First-principles data

adsorbate-free Co(0001), surface Co atom (bonded to 9 Co, and to O and C of the adsorbate; level with the adsorbate-free surface's top heavy atom; one of 2 alike) beside the adsorbed product of the step Mo(CO)6 → Mo(CO)5* + CO*, coverage 1.19 per nm² by RPBE ΔSCF on r2SCAN+rVV10 geometries (remark: its lab check passed, but had no case like this; its calibration, in a metal, may not carry over; the product may have lower forms; about the mean of a spin-split line) → Co 2p3/2 binding energy (referenced to the Fermi level, calibrated to one measured line) 778.21 eV
bare Ti(0001), Co atom (in C6H5CoO; bonded to 6 C, and to 3 Ti of the surface) of the adsorbed product of the step CoCp(CO)2 → Co(C5H5)(CO)* + CO*, coverage 0.84 per nm² by RPBE ΔSCF on r2SCAN+rVV10 geometries (remark: its lab check passed, but had no case like this; its calibration, in a metal, may not carry over; the product may have lower forms; less sure for a transition metal in a compound) → Co 2p3/2 binding energy (referenced to the Fermi level, calibrated to one measured line) 778.67 eV
clean Ge(100)-p(2×2) with buckled dimers, Co atom (bonded to 5 C and Co) of intact adsorbed dicobalt hexacarbonyl tert-butylacetylene, coverage 0.78 per nm² by HSE06 ΔSCF on r2SCAN+rVV10 geometries (remark: its lab check passed, but had no case like this; partly dissociated, with a bond stretched by over 18%; its calibration, in a metal, may not carry over; less sure for a transition metal in a compound) → Co 2p3/2 BE (vs. E_vac of the adsorbate-free surface, one-point calibration to experiment) 785.51 eV